With PBEsol, we obtain for LaYSn6 in Fm-3m an energy of formation of -0.58 eV per atom. With r2SCAN, we obtain for CaF2-type PtGa₂ ([110], [001] shear strain component = +2.25%) (remark: without LO-TO splitting) a top optical phonon of 168 cm⁻¹.